Calculated properties

Q³ α-cristobalite SiO2(101) surface (4.9 SiOH nm⁻²), band of the Si-O stretch of OH bonded to Si and Zr (one mode per cell) at the reacting site before the step Zr-O-H* + HfCl4 → Zr-O-HfCl3* + HCl (earlier: ZrCl4 binds at O-H and loses Cl as HCl, then H2O replaces the grafted group's Cl with OH, releasing HCl (three times)), in-plane cell area of 1.6 nm² by PBEsol => ⟨d⟩ of the stretching bonds 1.675 angstrom